DFT results

crystal; symmetry; system; method; mean electron effective mass [m_e]
MoWS2Te2; No. 8; +1.5% isotropic strain within the (100) plane; r²SCAN; 0.55